compound & symmetry & case & functional & remark & result \\
\hline
rhombohedral ZnAlPSe & #160 & aluminum vacancy & HSE06 & - & E(3+/2+) - E$_{VBM}$ 0.58 eV; E$_{CBM}$ - E(3+/2+) 2.34 eV; E(2+/+) - E$_{VBM}$ 0.85 eV; E$_{CBM}$ - E(2+/+) 2.06 eV; E(+/-) - E$_{VBM}$ 1.12 eV; E$_{CBM}$ - E(+/-) 1.79 eV \\
monoclinic InGaZnO$_4$ (IGZO) & #10 & pair made of hafnium substituting for indium and an indium vacancy, ordered alloy phase & PBE0 & Hf_In–v_In can rearrange into a lower defect & E(-/2-) - E$_{VBM}$ 1.63 eV \\
half-Heusler ScPdSb & - & tellurium substituting for antimony & HSE06 & further charges may be stable & E(+/0) - E$_{VBM}$ 0.44 eV; E$_{CBM}$ - E(+/0) 0.03 eV \\
monoclinic hafnium oxide & - & pair made of sulfur substituting for oxygen and tungsten substituting for hafnium & HSE06 & S_O–W_Hf(+8) may not be converged; S_O–W_Hf(+6) may not be converged; the host may rearrange around S_O–W_Hf(+6); the host may rearrange around S_O–W_Hf(+8); a level of S_O–W_Hf may be missing & E(8+/6+) - E$_{VBM}$ 0.66 eV; E$_{CBM}$ - E(8+/6+) 5.03 eV \\
hexagonal lanthanum oxide & #164 & carbon substituting for oxygen & PBE0 & - & E(0/-) - E$_{VBM}$ 3.42 eV; E(-/2-) - E$_{VBM}$ 4.04 eV \\
tetragonal Li$_8$N$_2$Te & #109 & vanadium substituting for lithium, crystallographic site 8b, atomic coordinates (0, 0.15, 0.18) & HSE06 & - & E(+/0) - E$_{VBM}$ 2.78 eV; E$_{CBM}$ - E(+/0) 0.61 eV; E(0/-) - E$_{VBM}$ 3.25 eV; E$_{CBM}$ - E(0/-) 0.14 eV \\
alpha-quartz silica & - & pair made of carbon substituting for oxygen and gallium substituting for silicon & PBE0 & C_O–Ga_Si(+3) can rearrange into a lower defect; C_O–Ga_Si(+3) may not be converged; C_O–Ga_Si(+1) has rearranged away from the named sites; C_O–Ga_Si can rearrange into a lower defect; the host may rearrange around C_O–Ga_Si(+3) & E(3+/+) - E$_{VBM}$ 2.05 eV \\
orthorhombic niobium palladium selenide (Nb$_2$Pd$_3$Se$_8$) & #55 & palladium vacancy, site at 0 0 0, multiplicity 2, Wyckoff letter a & r2SCAN with HSE06 band edges & - & E(2+/0) - E$_{VBM}$ 0.39 eV; E$_{CBM}$ - E(2+/0) 0.62 eV; E(0/-) - E$_{VBM}$ 0.62 eV; E$_{CBM}$ - E(0/-) 0.39 eV; E(-/2-) - E$_{VBM}$ 0.87 eV; E$_{CBM}$ - E(-/2-) 0.14 eV \\
monoclinic Cu$_2$Al$_2$TeSe$_3$ & #5 & cobalt substituting for copper & HSE06 & - & E(+/0) - E$_{VBM}$ 0.86 eV; E$_{CBM}$ - E(+/0) 1.23 eV \\
monoclinic MgZn$_2$(AsO$_4$)$_2$ & #14 & arsenic vacancy & r2SCAN with HSE06 band edges & - & E(3-/5-) - E$_{VBM}$ 4.39 eV; E$_{CBM}$ - E(3-/5-) 0.50 eV \\
P2Te2O9 & Cc & N on O's site, site 4a at 0.48 0.11 0.39 & r2SCAN with HSE06 band edges & - & E(0/-) - E$_{VBM}$ 1.80 eV; E$_{CBM}$ - E(0/-) 3.27 eV \\
rock-salt magnesium sulfide & #225 & copper substituting for magnesium & HSE06 & - & E(+/0) - E$_{VBM}$ 0.27 eV; E$_{CBM}$ - E(+/0) 3.54 eV; E(0/-) - E$_{VBM}$ 1.41 eV; E$_{CBM}$ - E(0/-) 2.39 eV \\
CdZn7Se8 & F-43m & interstitial Se & r2SCAN with HSE06 band edges & - & E(+/0) - E$_{VBM}$ 0.41 eV; E$_{CBM}$ - E(+/0) 1.81 eV \\
monoclinic Sc$_2$S$_3$ (scandium(III) sulfide) & #12 & phosphorus substituting for sulfur, 8j site at (0.25, 0.34, 0.76) & HSE06 & - & E(0/-) - E$_{VBM}$ 0.81 eV; E$_{CBM}$ - E(0/-) 1.11 eV \\
wurtzite beryllium oxide & - & pair made of fluorine substituting for oxygen and an oxygen vacancy & r2SCAN & - & E(3+/+) - E$_{VBM}$ 2.62 eV; E(+/0) - E$_{VBM}$ 6.29 eV; E(0/-) - E$_{VBM}$ 6.63 eV \\
K3Ag3As2 & R-3m & K vacancy, site 3a at 0 0 0 & r2SCAN+rVV10 with HSE06 band edges & - & E(0/-) - E$_{VBM}$ 0.08 eV; E$_{CBM}$ - E(0/-) 1.56 eV \\
C4H6AgN3 & I-42d & H vacancy, site 16e at 0.06 0.62 0.63 & r2SCAN+rVV10 with HSE06 band edges & - & E(+/0) - E$_{VBM}$ 0.09 eV; E$_{CBM}$ - E(+/0) 4.18 eV; E(0/-) - E$_{VBM}$ 2.75 eV; E$_{CBM}$ - E(0/-) 1.53 eV \\
CdGaSbSe & R3m & Se on Sb's site & HSE06 & - & E(+/0) - E$_{VBM}$ 0.97 eV; E$_{CBM}$ - E(+/0) 0.00 eV \\
tetragonal HfGeO$_4$ (hafnium germanate) & #88 & nitrogen substituting for oxygen & r2SCAN with HSE06 band edges & further charges may be stable & E(3+/2+) - E$_{VBM}$ 0.98 eV; E$_{CBM}$ - E(3+/2+) 5.23 eV; E(2+/0) - E$_{VBM}$ 1.49 eV; E$_{CBM}$ - E(2+/0) 4.72 eV; E(0/-) - E$_{VBM}$ 2.36 eV; E$_{CBM}$ - E(0/-) 3.85 eV \\
orthorhombic MgSiAsP & #24 & oxygen substituting for phosphorus & HSE06 & - & E(+/0) - E$_{VBM}$ 1.13 eV; E$_{CBM}$ - E(+/0) 0.76 eV; E(0/-) - E$_{VBM}$ 1.16 eV; E$_{CBM}$ - E(0/-) 0.74 eV \\
monoclinic Zn$_2$Sn$_2$As$_3$N & #5 & oxygen substituting for nitrogen & HSE06 & - & E(+/0) - E$_{VBM}$ 0.28 eV; E$_{CBM}$ - E(+/0) 0.00 eV \\
MgO (magnesium oxide) & - & pair made of lithium substituting for magnesium and titanium substituting for magnesium & HSE06 & - & E(+/0) - E$_{VBM}$ 3.54 eV; E$_{CBM}$ - E(+/0) 3.00 eV; E(0/-) - E$_{VBM}$ 5.41 eV; E$_{CBM}$ - E(0/-) 1.13 eV \\
chalcopyrite AgInS2 & I-42d & S vacancy & HSE06 & further charges may be stable & E(2+/0) - E$_{VBM}$ 0.58 eV; E$_{CBM}$ - E(2+/0) 0.95 eV \\
triclinic magnesium zirconium nitride (Mg$_4$ZrN$_4$) & #2 & cobalt substituting for zirconium & r2SCAN with HSE06 band edges & - & E(3+/2+) - E$_{VBM}$ 0.03 eV; E$_{CBM}$ - E(3+/2+) 2.38 eV; E(2+/+) - E$_{VBM}$ 0.45 eV; E$_{CBM}$ - E(2+/+) 1.96 eV; E(+/0) - E$_{VBM}$ 1.11 eV; E$_{CBM}$ - E(+/0) 1.30 eV \\